First-principles data

| Compound | Symmetry | Case | Method | Remark | Result |
|---|---|---|---|---|---|
| InGaO3 | Cm | uniaxial strain ε = +2% along [010] | DFT (PBEsol) | - | lattice parameter along the a axis 12.12 Å; lattice parameter b 3.240 Å; lattice parameter c 6.401 Å; density 6.399 g/cm³; mean NN distance 1.958 Å; shortest Ga–neighbor distance in the first coordination shell 1.885 Å |
| Yb2RbTlS2Se2 | R3m | -1.2% biaxial strain in the (0001) plane | DFT (PBEsol) | - | lattice parameter along the a axis 3.992 Å; lattice parameter c 45.11 Å; density 6.866 g/cm³; mean NN distance 2.855 Å; shortest Tl–neighbor distance in the first coordination shell 3.092 Å; maximum first-shell bond length around thallium 3.119 Å |
| Zn3InAlO6 | R3m | +2% [0001] uniaxial strain, lateral dimensions fixed | DFT (PBEsol) | - | elastic strain energy 3.808 meV atom⁻¹; uniaxial stress (+ tensile, − compressive) 5.256 GPa |
| ordered Zr0.25Ti0.75O2 | C2/m | P = 6 GPa | DFT-LDA | - | lattice parameter along the a axis 9.072 Å; lattice parameter b 5.989 Å; lattice parameter c 4.601 Å; density 4.820 g/cm³; mean NN distance 1.935 Å |
| SiCO4 | P2 | biaxial ε_∥ = +1.5%, (001) plane | DFT (PBE) | - | calculated minimum direct band gap 6.421 eV |
| K2HfMoO6 | P4/mmm | - | r2SCAN meta-GGA | - | calculated VBM–CBM gap 0.00 eV |
| Tl5Cl9 | R-3c | P = 6 GPa | PET-OMat-S (machine-learned potential) | - | cell volume per atom 24.5 Å³/atom |
| Cd2GeSiO6 | R3 | - | SevenNet-0 (machine-learned potential) | without LO-TO splitting | highest Γ-point phonon frequency 701 cm-1 |
| Ga3Al3NP5 | Cm | uniaxial strain ε = +2% along [010] | GFN1-xTB (tight binding) | - | elastic strain energy 2.492 meV atom⁻¹; uniaxial stress (+ tensile, − compressive) 1.939 GPa |
| TiMoTe4 | P-6m2 | uniaxial strain ε = +2% along [1-100] | DFT-LDA | - | electronic density of states near the Fermi level (within about 0.2 eV) 0.361 states/eV per atom |
| Zr2GeSiS2 | P-4m2 | biaxial ε_∥ = +0.8%, (001) plane | DFT (PBEsol) | - | ε_zz (z normal to the (001) plane) -0.436 % |
| A-type lutetium oxide | - | uniaxial strain ε = +1.6% along [0001] | DFT (PBE) | - | average Poisson strain -0.383 % |